At the harmonic transition-state theory on r²SCAN+rVV10//rev-vdW-DF2 level, the elementary step Mo(CO)₆* + O* ⟶ Mo(CO)₅* + CO₂* on O-precovered Mo(321) at 10.8 O per nm² (periodic surface cell of 1.67 square nanometres) (remark: the same calculation in rev-vdW-DF2 missed its lab check on clean surfaces' barriers; an adsorbed state may be short-lived; the barrier may be too high, as the path starts above the reactants' lowest state; may be too fast, as any rise to the separated fragments isn't counted) shows a log10 of the forward rate coefficient in s⁻¹ per surface site at 200 °C, for unit coverages of the reactants of -24.3, a log10 of the forward rate coefficient in s⁻¹ per surface site at 300 °C, for unit coverages of the reactants of -18.2 and a log10 of the forward rate coefficient in s⁻¹ per surface site at 400 °C, for unit coverages of the reactants of -13.8.
According to harmonic transition-state theory on r²SCAN+rVV10//rev-vdW-DF2, the reaction Co(iPr-dad)2* → Co(iPr-dad)* + iPr-dad* on Co/Si-terminated CoSi(100) precovered with 3.8 I per nm² (1.56 nm² cell, iPr-dad: 1,4-diisopropyl-1,4-diazabutadiene) (remark: the same calculation in rev-vdW-DF2 missed its lab check on clean surfaces' barriers; the energy of spin polarization is rev-vdW-DF2's; the barrier may be too high, as the path starts above the reactants' lowest state; the search may have missed a lower arrangement of the layer; a lower path may have been missed; DFT didn't follow the whole path; the slab's lower magnetic state isn't used; may be too fast, as any rise to the separated fragments isn't counted) has a log10 of the forward rate constant in s⁻¹ at 200 °C of -1.6, a log10 of the forward rate constant in s⁻¹ at 300 °C of 0.9 and a log10 of the forward rate constant in s⁻¹ at 400 °C of 2.7.
At the harmonic transition-state theory on rev-vdW-DF2 level, the C₂H₄* → CH₂CH* + H* step on a θ-CuAl₂(101) slab with mixed Al/Cu termination (remark: this method missed its lab check on barriers) shows a log10 of the forward rate constant in s⁻¹ at 200 °C of 1.6, a log10 of the forward rate constant in s⁻¹ at 300 °C of 3.6, a log10 of the forward rate constant in s⁻¹ at 400 °C of 5.0, a log10 of the reverse rate constant in s⁻¹ at 300 °C, per site at unit coverages of 2.5 and a log10 γ at 300 °C, γ = reaction probability per gas-surface collision of -8.6.
According to harmonic transition-state theory on RPBE//rev-vdW-DF2, Ru(acac)2(CO)₂* → Ru(acac)(CO)₂* + acac* on Ru(0001) with 12.6 Si nm⁻² preadsorbed (1.59 nm² cell, acac: acetylacetonate) (remark: the surface itself rearranges; an adsorbed state may be short-lived; the layer has a lower arrangement that the search missed; the search may have missed a lower arrangement of the layer; the path may rise further; only an estimate, as no saddle converged; may be too fast, as any rise to the separated fragments isn't counted; the reactant is unbound in this method, so this means little) has a log10 of the forward rate constant in s⁻¹ at 200 °C of -5.9, a log10 of the forward rate constant in s⁻¹ at 300 °C of -2.7 and a log10 of the forward rate constant in s⁻¹ at 400 °C of -0.5.
According to harmonic transition-state theory on rev-vdW-DF2, the reaction CHCCHCHC* → CCHCHC* + CH* on Al-terminated Ni2Al3(10-11) (remark: this method missed its lab check on barriers) has a log10 of the forward rate constant in s⁻¹ at 200 °C of -1.0, a log10 of the forward rate constant in s⁻¹ at 300 °C of 1.4, a log10 of the forward rate constant in s⁻¹ at 400 °C of 3.2 and a log10 of the reverse rate constant in s⁻¹ at 300 °C, per site at unit coverages of -4.3.
At the harmonic transition-state theory on r²SCAN+rVV10//rev-vdW-DF2 level, the surface reaction H₂O(ads) + I(ads) → HI(ads) + OH(ads) on Co/Si-terminated CoSi₂(110) (remark: the same calculation in rev-vdW-DF2 missed its lab check on barriers) shows a log10 of the forward rate coefficient in s⁻¹ per surface site at 200 °C, for unit coverages of the reactants of 5.0, a log10 of the forward rate coefficient in s⁻¹ per surface site at 300 °C, for unit coverages of the reactants of 6.1, a log10 of the forward rate coefficient in s⁻¹ per surface site at 400 °C, for unit coverages of the reactants of 6.9 and a log10 of the reverse rate constant in s⁻¹ at 300 °C, per site at unit coverages of 11.2.
At the harmonic transition-state theory on RPBE//rev-vdW-DF2 level, the reaction Hf(CH3)Cp2* → HfCp2* + CH3* on Hf/N-terminated HfN(100) (remark: the saddle has no imaginary mode on a rigid slab) shows a log10 of the forward rate constant in s⁻¹ at 200 °C of 9.2, a log10 of the forward rate constant in s⁻¹ at 300 °C of 9.9, a log10 of the forward rate constant in s⁻¹ at 400 °C of 10.3 and a log10 of the reverse rate constant in s⁻¹ at 300 °C, per site at unit coverages of 3.3.
According to harmonic transition-state theory on rev-vdW-DF2, the reaction Rh(Me-amd)(CO)2* → Rh(Me-amd)(CO)* + CO* on Rh(111) precovered with 6.4 CH3 per nm² (1.57 nm² cell, Me-amd: N,N'-dimethylacetamidinate) (remark: this method missed its lab check on clean surfaces' barriers; the saddle has no imaginary mode on a rigid slab; may be too fast, as any rise to the separated fragments isn't counted) has a log10 of the forward rate constant in s⁻¹ at 200 °C of 11.9, a log10 of the forward rate constant in s⁻¹ at 300 °C of 12.1 and a log10 of the forward rate constant in s⁻¹ at 400 °C of 12.3.
According to harmonic transition-state theory on optB88-vdW//rev-vdW-DF2, the reaction NH3* + Cl* → NH2* + HCl* on Al-terminated D023-ZrAl3(110) (remark: the same calculation in rev-vdW-DF2 missed its lab check on barriers) has a log10 of the forward rate coefficient in s⁻¹ per surface site at 200 °C, for unit coverages of the reactants of -2.8, a log10 of the forward rate coefficient in s⁻¹ per surface site at 300 °C, for unit coverages of the reactants of -0.2, a log10 of the forward rate coefficient in s⁻¹ per surface site at 400 °C, for unit coverages of the reactants of 1.7 and a log10 of the reverse rate constant in s⁻¹ at 300 °C, per site at unit coverages of 6.9.
According to harmonic transition-state theory on r²SCAN+rVV10//rev-vdW-DF2, the reaction Ir(C2H4)2(Cp)* → Ir(C2H4)(Cp)* + C2H4* on Ir(111) precovered with 1.9 (Cp) per nm² (1.61 nm² cell) (remark: the same calculation in rev-vdW-DF2 missed its lab check on clean surfaces' barriers; the layer has a lower arrangement that the search missed; the barrier may be too high, as the path starts above the reactants' lowest state; may be too fast, as any rise to the separated fragments isn't counted) has a log10 of the forward rate constant in s⁻¹ at 200 °C of -1.5, a log10 of the forward rate constant in s⁻¹ at 300 °C of 1.0, a log10 of the forward rate constant in s⁻¹ at 400 °C of 2.8 and a decadic logarithm of the reactive sticking coefficient at 300 °C in the absence of blocking by the layer of -5.9.
At the harmonic transition-state theory on optB88-vdW//rev-vdW-DF2 level, the reaction Ni(CH2CHCH2)(Cp)* → Ni(CH2CHCH)(Cp)* + H* on Ni/Si-terminated NiSi(111) precovered with 2.6 Si per nm² (periodic surface cell of 1.16 square nanometres) (remark: the same calculation in rev-vdW-DF2 missed its lab check on clean surfaces' barriers; may be too fast, as any rise to the separated fragments isn't counted) shows a log10 of the forward rate constant in s⁻¹ at 200 °C of 1.5, a log10 of the forward rate constant in s⁻¹ at 300 °C of 3.5 and a log10 of the forward rate constant in s⁻¹ at 400 °C of 5.0.
According to harmonic transition-state theory on r²SCAN+rVV10//rev-vdW-DF2, the reaction Zr(CH3O)(MeCp)2(CH3)* → Zr(CH3O)(MeCp)2* + CH3* on Si-terminated ZrSi2(021) (axes c < a < b) (remark: the same calculation in rev-vdW-DF2 missed its lab check on barriers; only an estimate, as no saddle converged) has a log10 of the forward rate constant in s⁻¹ at 200 °C of 10.1, a log10 of the forward rate constant in s⁻¹ at 300 °C of 10.7, a log10 of the forward rate constant in s⁻¹ at 400 °C of 11.2, a log10 of the reverse rate constant in s⁻¹ at 300 °C, per site at unit coverages of 1.2 and a log10 γ at 300 °C, γ = reaction probability per gas-surface collision of 0.0.
According to harmonic transition-state theory on RPBE//rev-vdW-DF2, the reaction MoOCl4* → MoOCl3* + Cl* on Si-terminated Mo3Si(110) precovered with 17.7 Mo per nm² (1.35 nm² cell) (remark: an adsorbed state may be short-lived; it may split as it lands; may be too fast, as any rise to the separated fragments isn't counted) has a log10 of the forward rate constant in s⁻¹ at 200 °C of 10.4, a log10 of the forward rate constant in s⁻¹ at 300 °C of 10.8 and a log10 of the forward rate constant in s⁻¹ at 400 °C of 11.1.
According to harmonic transition-state theory on RPBE//rev-vdW-DF2, the reaction Ni(CH2CHCH2)2* → Ni(CH2CHCH2)(CH2CHCH)* + H* on Al/Ni-terminated NiAl(110) precovered with 2.1 CH3CH(CH2)CH3 per nm² (0.94 nm² cell) (remark: may be too fast, as any rise to the separated fragments isn't counted; the reactant is unbound in this method, so this means little) has a log10 of the forward rate constant in s⁻¹ at 200 °C of 11.7, a log10 of the forward rate constant in s⁻¹ at 300 °C of 12.0 and a log10 of the forward rate constant in s⁻¹ at 400 °C of 12.2.
At the harmonic transition-state theory on optB88-vdW//rev-vdW-DF2 level, the reaction CHCHCHC* → CHCHC* + CH* on Mo/Si-terminated tetragonal MoSi2(110) (remark: the same calculation in rev-vdW-DF2 missed its lab check on barriers) shows a log10 of the forward rate constant in s⁻¹ at 200 °C of -0.8, a log10 of the forward rate constant in s⁻¹ at 300 °C of 1.7, a log10 of the forward rate constant in s⁻¹ at 400 °C of 3.5 and a log10 of the reverse rate constant in s⁻¹ at 300 °C, per site at unit coverages of -6.1.
According to harmonic transition-state theory on r²SCAN+rVV10//rev-vdW-DF2, the reaction of adsorbed NH₂ with adsorbed O to form adsorbed NH and OH on the Si-terminated (210) surface of HfSi (lattice constants b < c < a) (remark: the same calculation in rev-vdW-DF2 missed its lab check on barriers) has a log10 of the forward rate coefficient in s⁻¹ per surface site at 200 °C, for unit coverages of the reactants of -0.1, a log10 of the forward rate coefficient in s⁻¹ per surface site at 300 °C, for unit coverages of the reactants of 2.2, a log10 of the forward rate coefficient in s⁻¹ per surface site at 400 °C, for unit coverages of the reactants of 3.7 and a log10 of the reverse rate constant in s⁻¹ at 300 °C, per site at unit coverages of 2.6.
According to harmonic transition-state theory on optB88-vdW//rev-vdW-DF2, the surface reaction AlCl₃* → AlCl₂* + Cl* on aluminum-terminated Al₃Ta(110) precovered with 8.6 CH₃O/nm² (periodic surface cell of 1.4 square nanometres) (remark: the same calculation in rev-vdW-DF2 missed its lab check on clean surfaces' barriers; the surface itself rearranges; the layer rearranges into a lower form than its reference; it may split as it lands; the saddle has no imaginary mode on a rigid slab; counts from the reactant's rearranged layer; the top may be too high, as its layer is in a higher form than the reactant's; may be too fast, as any rise to the separated fragments isn't counted) has a log10 of the forward rate constant in s⁻¹ at 200 °C of -7.9, a log10 of the forward rate constant in s⁻¹ at 300 °C of -4.7 and a log10 of the forward rate constant in s⁻¹ at 400 °C of -2.5.
According to harmonic transition-state theory on RPBE//rev-vdW-DF2, the reaction Ta(NH2)(HI)I4* → Ta(NH2)I4* + HI* on N-terminated ε-TaN(10-11) (remark: further bonds break past the saddle) has a log10 of the forward rate constant in s⁻¹ at 200 °C of 10.4, a log10 of the forward rate constant in s⁻¹ at 300 °C of 10.8, a log10 of the forward rate constant in s⁻¹ at 400 °C of 11.1 and a log10 of the reverse rate constant in s⁻¹ at 300 °C, per site at unit coverages of -13.3.
According to harmonic transition-state theory on r²SCAN+rVV10//rev-vdW-DF2, the reaction cyclo[CH(SiI₂)CHCHCHCH]* → (Cp)* + SiI₂* on Si/Ti-terminated Ti₅Si₃(0001) (remark: the same calculation in rev-vdW-DF2 missed its lab check on barriers; the surface itself rearranges; run without spin, with rev-vdW-DF2's change with spin added; the program warned about an electronic state) has a log10 of the forward rate constant in s⁻¹ at 200 °C of 3.4, a log10 of the forward rate constant in s⁻¹ at 300 °C of 5.1 and a log10 of the forward rate constant in s⁻¹ at 400 °C of 6.3.
At the harmonic transition-state theory on r²SCAN+rVV10//rev-vdW-DF2 level, the reaction Ni(CO)* → Ni* + CO* on Si-terminated NiSi2(111) precovered with 10.4 Si per nm² (1.15 nm² cell) (remark: the same calculation in rev-vdW-DF2 missed its lab check on clean surfaces' barriers; the surface itself rearranges) shows a log10 of the forward rate constant in s⁻¹ at 200 °C of -2.9, a log10 of the forward rate constant in s⁻¹ at 300 °C of -0.3, a log10 of the forward rate constant in s⁻¹ at 400 °C of 1.6 and a log10 of the reverse rate constant in s⁻¹ at 300 °C, per site at unit coverages of 9.0.
According to harmonic transition-state theory on optB88-vdW//rev-vdW-DF2, the reaction H2* → 2 H* on Al/Sc-terminated Al3Sc(111) precovered with 16.4 Al per nm² (periodic surface cell of 1.16 square nanometres) (remark: the same calculation in rev-vdW-DF2 missed its lab check on clean surfaces' barriers) has a log10 of the forward rate constant in s⁻¹ at 200 °C of 1.4, a log10 of the forward rate constant in s⁻¹ at 300 °C of 2.8, a log10 of the forward rate constant in s⁻¹ at 400 °C of 3.8 and a log10 γ at 300 °C, γ = reaction probability per gas-surface collision of -8.4.
According to harmonic transition-state theory on r²SCAN+rVV10//rev-vdW-DF2, the elementary step *SiBr₂N(CH₃)₂ → *SiBrN(CH₃)₂ + *Br over Sc/Si-terminated ScSi(010) (lattice parameters ordered c < a < b) (remark: the same calculation in rev-vdW-DF2 missed its lab check on barriers; a reactant or product has no intact minimum; further bonds break past the saddle) has a log10 of the forward rate constant in s⁻¹ at 200 °C of 11.1, a log10 of the forward rate constant in s⁻¹ at 300 °C of 11.4 and a log10 of the forward rate constant in s⁻¹ at 400 °C of 11.6.
According to harmonic transition-state theory on optB88-vdW//rev-vdW-DF2, CH₂CNH* → CH₂CN* + H* on η2-CuAl(001) (Al/Cu-terminated, axis convention b < c < a) (remark: the same calculation in rev-vdW-DF2 missed its lab check on barriers) has a log10 of the forward rate constant in s⁻¹ at 200 °C of -1.0, a log10 of the forward rate constant in s⁻¹ at 300 °C of 1.5, a log10 of the forward rate constant in s⁻¹ at 400 °C of 3.3, a log10 of the reverse rate constant in s⁻¹ at 300 °C, per site at unit coverages of 2.0 and a log10 γ at 300 °C, γ = reaction probability per gas-surface collision of 0.0.
According to harmonic transition-state theory on r²SCAN+rVV10//rev-vdW-DF2, CH₃C(CH₃)C(CH₃)CH₃* dissociation to CH₃C(CH₂)C(CH₃)CH₃* + H* on the RuAl(110) surface exposing both Al and Ru (remark: the same calculation in rev-vdW-DF2 missed its lab check on barriers; the slab's lower magnetic state isn't used) has a log10 of the forward rate constant in s⁻¹ at 200 °C of 9.4, a log10 of the forward rate constant in s⁻¹ at 300 °C of 9.9, a log10 of the forward rate constant in s⁻¹ at 400 °C of 10.3, a log10 of the reverse rate constant in s⁻¹ at 300 °C, per site at unit coverages of 2.4 and a log10 γ at 300 °C, γ = reaction probability per gas-surface collision of 0.0.
At the harmonic transition-state theory on rev-vdW-DF2 level, iPr-amd* + H₂O₂* → HiPr-amd* + OOH* on the Co(0001) surface (HiPr-amd: N,N'-diisopropylacetamidine, iPr-amd: N,N'-diisopropylacetamidinate) (remark: this method missed its lab check on barriers; the path may rise further; only an estimate, as no saddle converged; a reactant or product has no intact minimum; further bonds break past the saddle) shows a log10 of the forward rate coefficient in s⁻¹ per surface site at 200 °C, for unit coverages of the reactants of 8.5, a log10 of the forward rate coefficient in s⁻¹ per surface site at 300 °C, for unit coverages of the reactants of 8.8 and a log10 of the forward rate coefficient in s⁻¹ per surface site at 400 °C, for unit coverages of the reactants of 9.1.
At the harmonic transition-state theory on r²SCAN+rVV10//rev-vdW-DF2 level, the reaction Si3H8* → SiH3SiHSiH3* + H* on Si-terminated IrSi(011) (axes b < a < c) precovered with 2.5 CH2CHCH2 per nm² (1.57 nm² cell) (remark: the same calculation in rev-vdW-DF2 missed its lab check on clean surfaces' barriers; it may split as it lands; the layer rearranges into a higher form than its reference, and a lower one may exist) shows a log10 of the forward rate constant in s⁻¹ at 200 °C of 4.1, a log10 of the forward rate constant in s⁻¹ at 300 °C of 5.4 and a log10 of the forward rate constant in s⁻¹ at 400 °C of 6.4.
At the harmonic transition-state theory on RPBE//rev-vdW-DF2 level, the reaction H2* + Cl* → HCl* + H* on Al-terminated γ-TiAl(110) precovered with 11.0 Cl per nm² (periodic surface cell of 1.37 square nanometres) (remark: the surface itself rearranges; the layer rearranges into a lower form than its reference; the layer has a lower arrangement that the search missed; the barrier may be too high, as the path starts above the reactants' lowest state; may include a further rebuilding of the surface; the layer is metastable) shows a log10 of the forward rate coefficient in s⁻¹ per surface site at 200 °C, for unit coverages of the reactants of -25.7, a log10 of the forward rate coefficient in s⁻¹ per surface site at 300 °C, for unit coverages of the reactants of -19.5 and a log10 of the forward rate coefficient in s⁻¹ per surface site at 400 °C, for unit coverages of the reactants of -15.2.